Relaxed structures from a DFT study of Pd on Si's site at the 30° Shockley partial in Si (Fd-3m)

They can include metastable forms and reference structures, such as a clean host or a free molecule. Learned potentials proposed many of the starting structures, and made any amorphous part.

The defect in the dipole's cell (PdSi575, charge -2), relaxed in r2SCAN:
576
Lattice="20.5541 -18.8822 0.9265 19.5229 18.8822 -0.7957 0 0 15.3992" pbc="T T T"
Si 11.989 9.04 -0.328
Si 27.57 9.816 -0.256
Si 16.498 5.895 -0.156
Si 25.389 6.663 -0.164
Si 25.364 9.013 -0.18
Si 14.227 9.831 -0.214
Si 14.241 12.202 -0.203
Si 16.552 3.538 -0.086
Si 23.235 3.526 -0.061
Si 23.177 5.879 -0.12
Si 18.725 6.673 -0.125
Si 18.702 9.031 -0.144
Si 20.928 9.809 -0.136
Si 20.933 12.167 -0.111
Si 23.155 12.949 -0.133
Si 16.486 12.977 -0.129
Si 16.532 15.34 -0.061
Si 23.189 15.306 -0.07
Si 21.025 2.741 -0.043
Si 18.784 16.114 -0.029
Si 12.381 -0.411 0.141
Si 18.917 -0.397 0.083
Si 14.552 0.391 0.068
Si 21.123 0.386 0.067
Si 12.421 -2.779 0.267
Si 25.762 -2.752 0.252
Si 10.287 -6.038 0.439
Si 10.283 -3.729 0.437
Si 30.292 -3.499 0.395
Si 30.282 -5.865 0.483
Si 8.048 -6.733 0.558
Si 32.478 -2.62 0.627
Si 5.875 -2.774 0.67
Si 5.953 -0.393 0.847
Si 3.79 0.408 0.938
Si 39.54 -0.401 1.071
Si 37.348 0.397 1.109
Si 4.064 2.764 1.161
Si 6.333 3.53 1.241
Pd 32.845 -0.43 1.328
Si 6.377 5.895 1.316
Si 33.127 3.571 1.455
Si 33.13 5.913 1.487
Si 8.626 6.653 1.514
Si 28.712 6.701 1.624
Si 28.691 9.041 1.639
Si 10.873 9.86 1.567
Si 9.188 -0.625 1.718
Si 10.952 2.696 1.678
Si 30.949 2.739 1.714
Si 13.136 5.886 1.674
Si 26.514 5.883 1.749
Si 15.35 9.044 1.723
Si 13.175 3.522 1.759
Si 26.565 3.529 1.808
Si 19.844 5.883 1.809
Si 15.365 6.68 1.752
Si 22.063 6.663 1.804
Si 22.037 9.017 1.786
Si 17.584 9.823 1.774
Si 24.255 9.796 1.753
Si 24.252 12.146 1.773
Si 17.594 12.184 1.796
Si 19.828 12.96 1.82
Si 17.682 2.747 1.862
Si 24.362 2.739 1.863
Si 19.901 3.528 1.87
Si 19.875 15.319 1.888
Si 22.105 16.107 1.878
Si 15.599 -0.399 2.041
Si 22.281 -0.401 1.981
Si 28.867 -0.373 2.003
Si 11.247 0.369 2.037
Si 17.804 0.393 2.005
Si 24.49 0.383 1.951
Si 17.964 -16.115 2.099
Si 20.187 -15.32 2.08
Si 20.178 -3.536 2.112
Si 15.725 -2.754 2.128
Si 22.396 -2.754 2.117
Si 20.239 -12.963 2.153
Si 15.815 -12.17 2.208
Si 22.467 -12.18 2.167
Si 15.819 -9.819 2.232
Si 22.485 -9.82 2.196
Si 18.034 -9.03 2.194
Si 24.715 -9.042 2.24
Si 18.013 -6.676 2.18
Si 24.705 -6.68 2.22
Si 13.569 -5.909 2.245
Si 20.23 -5.891 2.169
Si 13.527 -3.555 2.193
Si 26.91 -3.532 2.215
Si 26.934 -5.894 2.293
Si 9.169 -2.885 2.328
Si 29.127 -2.709 2.268
Si 29.2 -9.846 2.394
Si 11.389 -9.072 2.355
Si 11.374 -6.733 2.374
Si 31.442 -6.637 2.44
Si 30.984 0.463 2.437
Si 6.942 -5.96 2.502
Si 6.96 -3.62 2.545
Si 33.674 -5.81 2.608
Si 33.667 -3.409 2.594
Si 7.258 0.365 2.695
Si 35.952 -2.714 2.773
Si 2.718 -0.406 2.856
Si 0.529 0.4 2.906
Si 36.176 -0.351 3.004
Si 34.021 0.55 3.096
Si 7.479 2.707 3.148
Si 34.223 2.855 3.379
Si 32.031 6.703 3.432
Si 9.749 3.437 3.534
Si 9.754 5.83 3.472
Si 11.99 9.043 3.518
Si 29.818 3.68 3.558
Si 29.796 5.994 3.557
Si 11.988 6.66 3.571
Si 27.585 9.802 3.59
Si 14.221 9.852 3.625
Si 14.226 12.232 3.622
Si 14.32 2.739 3.725
Si 27.671 2.75 3.735
Si 16.494 5.89 3.693
Si 23.187 5.879 3.726
Si 18.721 6.671 3.724
Si 25.4 6.667 3.679
Si 18.702 9.03 3.701
Si 25.37 9.017 3.667
Si 20.929 9.81 3.711
Si 20.939 12.169 3.733
Si 16.476 12.987 3.713
Si 23.165 12.95 3.713
Si 21.032 2.741 3.804
Si 16.545 3.531 3.765
Si 23.243 3.524 3.783
Si 23.211 15.309 3.773
Si 16.512 15.353 3.767
Si 18.766 16.117 3.82
Si 18.959 -0.395 3.92
Si 25.52 -0.401 3.935
Si 14.441 0.388 3.948
Si 21.165 0.388 3.903
Si 27.694 0.383 3.873
Si 21.276 -16.114 3.996
Si 23.517 -15.321 4.02
Si 19.056 -2.75 4.027
Si 12.229 -0.429 4.046
Si 16.906 -15.278 4.054
Si 23.576 -12.962 4.094
Si 16.93 -12.936 4.117
Si 19.144 -12.157 4.087
Si 19.15 -9.805 4.116
Si 21.371 -9.027 4.118
Si 21.35 -6.673 4.103
Si 16.9 -5.894 4.106
Si 23.573 -5.897 4.129
Si 16.848 -3.541 4.053
Si 23.527 -3.54 4.065
Si 12.415 -2.776 4.123
Si 25.746 -2.749 4.101
Si 25.818 -12.185 4.158
Si 25.844 -9.817 4.179
Si 14.711 -9.035 4.168
Si 14.691 -6.685 4.158
Si 28.095 -6.651 4.243
Si 12.507 -9.847 4.251
Si 28.084 -9.032 4.292
Si 10.244 -5.919 4.295
Si 30.33 -5.813 4.332
Si 10.225 -3.558 4.3
Si 30.348 -3.419 4.259
Si 8.046 -6.733 4.408
Si 5.917 -2.794 4.511
Si 32.627 -2.654 4.583
Si 6.135 -0.432 4.633
Si 3.929 0.391 4.739
Si 30.902 0.631 4.841
Si 39.471 -0.397 4.939
Si 32.993 -0.33 5.031
Si 37.27 0.406 4.98
Si 4.086 2.756 4.999
Si 6.348 3.521 5.074
Si 6.387 5.89 5.157
Si 33.128 3.655 5.308
Si 30.931 2.887 5.431
Si 33.132 5.978 5.357
Si 8.632 6.652 5.358
Si 10.874 9.858 5.416
Si 10.925 2.682 5.542
Si 13.127 5.876 5.525
Si 28.705 6.708 5.517
Si 28.69 9.046 5.512
Si 13.161 3.506 5.612
Si 26.505 5.891 5.605
Si 15.359 6.676 5.596
Si 22.065 6.662 5.648
Si 15.347 9.044 5.56
Si 22.037 9.016 5.632
Si 17.583 9.82 5.617
Si 24.255 9.793 5.601
Si 24.249 12.142 5.626
Si 17.596 12.183 5.632
Si 28.96 -0.355 5.75
Si 17.687 2.747 5.707
Si 24.352 2.742 5.721
Si 19.904 3.529 5.716
Si 26.553 3.537 5.652
Si 19.847 5.884 5.655
Si 19.832 12.959 5.662
Si 19.882 15.318 5.722
Si 22.116 16.108 5.714
Si 15.634 -0.4 5.846
Si 17.83 0.394 5.825
Si 20.182 -15.318 5.938
Si 22.243 -0.401 5.867
Si 24.437 0.387 5.851
Si 17.955 -16.112 5.96
Si 20.235 -12.96 6.005
Si 22.465 -12.173 6.02
Si 22.486 -9.813 6.046
Si 18.038 -9.022 6.047
Si 18.012 -6.67 6.036
Si 20.228 -5.889 6.022
Si 13.533 -3.559 6.041
Si 20.175 -3.535 5.966
Si 15.729 -2.755 5.969
Si 22.39 -2.754 5.971
Si 11.094 0.349 5.986
Si 15.827 -12.148 6.059
Si 15.823 -9.803 6.087
Si 24.719 -9.033 6.092
Si 24.714 -6.67 6.068
Si 13.574 -5.912 6.087
Si 26.947 -5.878 6.139
Si 26.918 -3.511 6.059
Si 29.153 -2.691 6.125
Si 29.203 -9.846 6.243
Si 11.388 -9.074 6.181
Si 11.377 -6.737 6.176
Si 31.443 -6.639 6.296
Si 9.144 -2.877 6.306
Si 6.937 -5.965 6.355
Si 6.943 -3.626 6.422
Si 33.685 -5.863 6.485
Si 33.711 -3.488 6.535
Si 35.984 -2.747 6.649
Si 2.775 -0.404 6.646
Si 7.101 0.393 6.644
Si 0.58 0.398 6.703
Si 36.157 -0.384 6.915
Si 9.148 -0.624 6.958
Si 7.451 2.724 7.017
Si 33.95 0.429 7.057
Si 34.163 2.789 7.196
Si 9.747 5.834 7.325
Si 32.025 6.732 7.301
Si 9.735 3.445 7.389
Si 29.855 3.56 7.425
Si 29.827 5.915 7.416
Si 11.985 6.657 7.42
Si 11.991 9.038 7.367
Si 27.57 9.817 7.443
Si 16.499 5.894 7.536
Si 25.388 6.665 7.534
Si 18.703 9.031 7.548
Si 25.364 9.015 7.519
Si 14.23 9.825 7.477
Si 14.25 12.195 7.485
Si 14.334 2.738 7.571
Si 27.665 2.766 7.581
Si 16.553 3.537 7.61
Si 23.233 3.528 7.637
Si 23.176 5.881 7.579
Si 18.726 6.673 7.571
Si 20.929 9.808 7.56
Si 20.934 12.166 7.582
Si 23.156 12.947 7.563
Si 16.495 12.963 7.564
Si 16.55 15.323 7.629
Si 23.19 15.304 7.624
Si 27.836 0.417 7.678
Si 21.022 2.742 7.657
Si 18.797 16.109 7.667
Si 21.292 -16.116 7.838
Si 12.383 -0.412 7.84
Si 18.913 -0.395 7.786
Si 25.627 -0.394 7.754
Si 14.554 0.39 7.767
Si 21.116 0.388 7.77
Si 16.864 -15.314 7.907
Si 23.531 -15.324 7.86
Si 23.582 -12.964 7.938
Si 19.131 -12.173 7.939
Si 16.838 -3.536 7.905
Si 23.531 -3.534 7.913
Si 19.046 -2.749 7.879
Si 25.758 -2.746 7.949
Si 16.909 -12.957 7.971
Si 25.824 -12.192 8.002
Si 19.145 -9.816 7.966
Si 25.846 -9.822 8.026
Si 14.706 -9.031 8.023
Si 21.368 -9.031 7.969
Si 14.68 -6.683 8.013
Si 21.353 -6.674 7.952
Si 16.89 -5.89 7.959
Si 23.579 -5.892 7.978
Si 12.422 -2.78 7.966
Si 12.489 -9.81 8.113
Si 28.084 -9.036 8.141
Si 28.088 -6.655 8.094
Si 10.288 -6.04 8.14
Si 10.284 -3.731 8.137
Si 30.327 -3.436 8.13
Si 30.324 -5.828 8.19
Si 8.048 -6.733 8.258
Si 5.877 -2.777 8.366
Si 32.602 -2.705 8.487
Si 5.961 -0.395 8.537
Si 3.8 0.408 8.624
Si 39.56 -0.406 8.755
Si 37.37 0.397 8.799
Si 4.068 2.763 8.859
Si 6.335 3.53 8.939
Si 32.835 -0.373 8.991
Si 6.378 5.895 9.015
Si 33.124 3.604 9.167
Si 33.133 5.943 9.2
Si 8.627 6.65 9.212
Si 28.702 6.718 9.337
Si 28.687 9.055 9.347
Si 10.875 9.846 9.267
Si 9.188 -0.626 9.415
Si 10.952 2.694 9.377
Si 30.915 2.867 9.388
Si 13.136 5.882 9.371
Si 15.368 6.671 9.446
Si 15.356 9.032 9.414
Si 13.175 3.519 9.457
Si 26.556 3.54 9.51
Si 19.843 5.886 9.508
Si 26.507 5.894 9.453
Si 22.062 6.664 9.504
Si 22.036 9.018 9.485
Si 17.588 9.813 9.47
Si 24.254 9.797 9.453
Si 24.251 12.147 9.473
Si 17.602 12.173 9.492
Si 19.834 12.954 9.517
Si 17.681 2.749 9.561
Si 24.355 2.744 9.565
Si 19.9 3.53 9.571
Si 19.884 15.311 9.586
Si 22.112 16.104 9.574
Si 15.597 -0.398 9.743
Si 22.271 -0.399 9.687
Si 28.84 -0.374 9.674
Si 11.247 0.368 9.735
Si 17.801 0.395 9.707
Si 24.477 0.389 9.66
Si 17.967 -16.117 9.799
Si 20.192 -15.321 9.779
Si 20.174 -3.535 9.811
Si 15.724 -2.752 9.829
Si 22.39 -2.753 9.816
Si 20.24 -12.964 9.852
Si 15.821 -12.16 9.914
Si 22.469 -12.179 9.866
Si 15.82 -9.812 9.936
Si 22.486 -9.819 9.895
Si 18.035 -9.027 9.895
Si 24.718 -9.039 9.94
Si 18.013 -6.674 9.881
Si 24.708 -6.677 9.918
Si 13.569 -5.906 9.947
Si 20.229 -5.89 9.869
Si 13.526 -3.553 9.894
Si 26.902 -3.524 9.914
Si 26.939 -5.888 9.994
Si 9.168 -2.886 10.027
Si 29.128 -2.706 9.994
Si 30.912 0.604 9.997
Si 29.201 -9.849 10.094
Si 11.386 -9.064 10.067
Si 11.373 -6.727 10.08
Si 31.449 -6.654 10.148
Si 6.941 -5.961 10.202
Si 6.96 -3.621 10.244
Si 33.699 -5.897 10.333
Si 33.739 -3.531 10.394
Si 7.257 0.363 10.393
Si 36.012 -2.772 10.493
Si 2.741 -0.409 10.542
Si 0.56 0.396 10.588
Si 36.304 -0.417 10.716
Si 34.132 0.364 10.845
Si 7.479 2.704 10.847
Si 34.204 2.746 11.038
Si 9.748 3.433 11.232
Si 9.753 5.824 11.171
Si 32.036 6.699 11.152
Si 11.99 9.03 11.22
Si 29.81 3.699 11.286
Si 29.794 6.01 11.268
Si 11.988 6.65 11.269
Si 14.232 9.81 11.327
Si 27.583 9.805 11.3
Si 14.25 12.173 11.341
Si 14.319 2.74 11.426
Si 27.664 2.762 11.437
Si 16.493 5.891 11.394
Si 23.185 5.881 11.429
Si 18.721 6.671 11.425
Si 25.397 6.67 11.385
Si 18.702 9.03 11.404
Si 25.368 9.021 11.371
Si 20.928 9.81 11.412
Si 20.939 12.168 11.436
Si 23.164 12.95 11.414
Si 16.491 12.954 11.419
Si 21.031 2.744 11.506
Si 16.545 3.532 11.465
Si 23.242 3.526 11.489
Si 16.538 15.312 11.5
Si 23.212 15.309 11.475
Si 18.784 16.104 11.523
Si 18.957 -0.393 11.623
Si 25.537 -0.399 11.629
Si 14.438 0.389 11.649
Si 21.163 0.39 11.609
Si 27.716 0.395 11.578
Si 21.281 -16.117 11.695
Si 23.52 -15.323 11.718
Si 19.055 -2.748 11.728
Si 12.226 -0.427 11.747
Si 16.885 -15.324 11.754
Si 16.915 -12.967 11.819
Si 23.576 -12.963 11.794
Si 19.134 -12.177 11.787
Si 19.142 -9.819 11.815
Si 21.365 -9.036 11.817
Si 21.347 -6.678 11.802
Si 16.9 -5.893 11.807
Si 23.571 -5.899 11.828
Si 16.847 -3.54 11.753
Si 23.518 -3.542 11.761
Si 12.414 -2.774 11.824
Si 25.736 -2.75 11.8
Si 25.818 -12.188 11.857
Si 25.842 -9.821 11.879
Si 14.712 -9.034 11.872
Si 14.691 -6.684 11.86
Si 28.09 -6.66 11.944
Si 12.51 -9.848 11.959
Si 28.082 -9.04 11.992
Si 10.241 -5.914 11.999
Si 30.328 -5.838 12.036
Si 10.223 -3.553 12.001
Si 30.345 -3.45 11.973
Si 8.043 -6.73 12.113
Si 5.917 -2.794 12.211
Si 32.634 -2.728 12.314
Si 6.134 -0.432 12.335
Si 3.927 0.389 12.441
Si 30.986 0.579 12.459
Si 39.536 -0.411 12.623
Si 37.362 0.39 12.674
Si 4.084 2.753 12.699
Si 33.057 -0.419 12.777
Si 6.346 3.517 12.773
Si 6.384 5.885 12.856
Si 33.16 3.564 13.012
Si 30.95 2.835 13.116
Si 33.146 5.912 13.05
Si 8.63 6.645 13.057
Si 10.87 9.844 13.115
Si 10.924 2.682 13.243
Si 13.126 5.874 13.228
Si 28.71 6.699 13.236
Si 28.692 9.041 13.219
Si 13.159 3.506 13.314
Si 26.507 5.89 13.308
Si 15.36 6.671 13.303
Si 15.35 9.035 13.274
Si 22.035 9.017 13.335
Si 17.585 9.815 13.325
Si 24.252 9.795 13.304
Si 24.247 12.144 13.329
Si 17.6 12.176 13.349
Si 29.015 -0.369 13.426
Si 17.686 2.749 13.408
Si 24.358 2.74 13.424
Si 19.903 3.53 13.418
Si 26.559 3.537 13.364
Si 19.845 5.885 13.357
Si 22.063 6.664 13.351
Si 19.834 12.957 13.368
Si 19.886 15.315 13.434
Si 22.117 16.108 13.418
Si 15.632 -0.399 13.547
Si 17.828 0.395 13.527
Si 20.183 -15.321 13.635
Si 22.258 -0.401 13.564
Si 24.46 0.386 13.554
Si 17.961 -16.124 13.661
Si 20.235 -12.964 13.705
Si 22.463 -12.177 13.719
Si 22.483 -9.818 13.745
Si 18.035 -9.03 13.746
Si 18.012 -6.676 13.734
Si 20.228 -5.892 13.722
Si 13.532 -3.557 13.742
Si 20.175 -3.536 13.665
Si 26.903 -3.518 13.75
Si 15.729 -2.754 13.67
Si 22.391 -2.755 13.672
Si 11.09 0.35 13.687
Si 15.825 -12.167 13.761
Si 15.821 -9.817 13.786
Si 24.715 -9.038 13.791
Si 24.709 -6.675 13.766
Si 13.573 -5.911 13.788
Si 26.941 -5.887 13.839
Si 29.133 -2.713 13.82
Si 29.198 -9.856 13.943
Si 11.388 -9.073 13.884
Si 11.377 -6.736 13.876
Si 31.437 -6.66 14.002
Si 9.142 -2.874 14.007
Si 6.934 -5.961 14.058
Si 6.941 -3.624 14.125
Si 33.69 -5.907 14.175
Si 33.698 -3.558 14.256
Si 35.973 -2.763 14.344
Si 7.094 0.393 14.349
Si 2.776 -0.404 14.355
Si 0.581 0.394 14.418
Si 36.232 -0.401 14.561
Si 9.143 -0.621 14.662
Si 7.449 2.725 14.719
Si 34.041 0.269 14.841
Si 34.176 2.667 14.912
Si 9.746 5.834 15.026
Si 32.035 6.704 14.987
Si 9.733 3.445 15.09
Si 29.895 3.492 15.149
Si 29.847 5.864 15.114
Si 11.983 6.659 15.122
Si 14.333 2.739 15.272
Si 27.685 2.751 15.281
Si 27.89 0.406 15.381
Si 21.287 -16.119 15.539
Si 25.667 -0.399 15.45
Si 16.846 -15.339 15.605
Si 23.526 -15.33 15.559
Si 23.576 -12.972 15.637
Si 19.126 -12.181 15.639
Si 16.84 -3.538 15.604
Si 23.535 -3.535 15.612
Si 19.047 -2.751 15.579
Si 16.907 -12.98 15.67
Si 25.816 -12.204 15.702
Si 19.143 -9.823 15.666
Si 25.833 -9.84 15.725
Si 14.705 -9.039 15.719
Si 21.366 -9.035 15.668
Si 14.68 -6.688 15.71
Si 21.353 -6.676 15.651
Si 16.89 -5.893 15.657
Si 23.579 -5.894 15.677
Si 12.493 -9.832 15.801
Si 28.065 -9.06 15.839
Si 28.065 -6.691 15.793
